{"compound": "Cd1 Hg2 S4 Zn1", "space_group": "Pm", "system": "SL with (m, n) = (1, 1)", "method": "PW91", "mh* (harmonic average over directions) [mₑ]": 0.174}